Simulation summary

Ni3Pd (C2/m, monoclinic); EAM (force field); K0: 156 GPa
MgZn2S2Se (P3m1, trigonal); revPBE; K0: 56 GPa
LiNbO3-type lithium tantalate; DFT-PBEsol; K0: 132 GPa; vs measured: bulk modulus 125.9 GPa (single crystal, 298 K, constant E, Reuss value from measured single-crystal elastic constants)
CoFeB (Ima2, orthorhombic); PET-OMat-S (machine-learned potential); K0: 241 GPa
KLaCo2O6 (P4/mmm, tetragonal); MACE-MPA-0 (machine-learned potential); K0: 134 GPa
Lu2NbVO8 (I-4, tetragonal); SevenNet-0 (machine-learned potential); K0: 144 GPa
Nb2CoNiSi2 (R-3m, rhombohedral); SevenNet-l3i5 (machine-learned potential); K0: 173 GPa
HfCrC2 (P4/mmm); PET-OMat-S (machine-learned potential) (remark: not the ground state); K0: 232 GPa
ordered Sn0.25Si0.25Ge0.5 (P-4m2, tetragonal); DFT-PBEsol (remark: doubtful: differences from other cells or methods may come from unequal k-meshes, smearings or other settings); K0: 64 GPa
ordered Ge0.75Si0.25 (P-6m2, hexagonal); DFT-PBEsol; K0: 76 GPa
Ti (Fm-3m); SCAN; K0: 107 GPa; vs measured: Ti (α (hcp), P63/mmc): bulk modulus 105.1 GPa
In3Ga2AlSb6 (Cm, monoclinic); MACE-MPA-0+D3(BJ) (machine-learned potential); K0: 49 GPa
HfLiGa (P-6m2, hexagonal); PET-OMAD-S (machine-learned potential); K0: 83 GPa
BaNa2S2 (P-3m1); DFT-PBEsol; K0: 37 GPa
MnNi3N (P4/mmm); SevenNet-l3i5 (machine-learned potential); K0: 121 GPa
ordered Sc0.25Ga0.25Al0.5N (P4mm, tetragonal); DFT-PBE; K0: 213 GPa